Computed values

| Crystal | Space group | System | Method | Remark | Result |
|---|---|---|---|---|---|
| ErBi2O4Cl | P4/mmm, tetragonal | fluorine substitutional on oxygen | r²SCAN with HSE06 band edges | 4f levels left out | transition level ε(1+/0) measured from the VBM 2.44 eV; transition level ε(1+/0) measured down from the CBM 0.01 eV |
| TiGeO4 | P21/c, monoclinic | titanium vacancy, in the growth that favours it most | r²SCAN with HSE06 band edges | - | formation energy at the VBM for charge state +1 5.88 eV; formation energy at the VBM for charge state -3 10.03 eV; formation energy at the VBM for charge state -4 11.14 eV |
| C15H18N2O2S | P-1, triclinic | hydrogen vacancy, site 2i at 0.38 0.48 0.26, in equilibrium with the phases into which the crystal would decompose | r²SCAN+rVV10 with HSE06 band edges | - | formation energy at the VBM for charge state +1 0.43 eV; formation energy at the VBM for charge state 0 1.36 eV; formation energy at the VBM for charge state -1 4.46 eV |
| M-LiTa3O8 | - | tungsten substitutional on tantalum, site 4e at 0 0.67 0.25 | HSE06 | - | emission bandwidth at room temperature for hole capture by a center of charge 0 0.71 eV |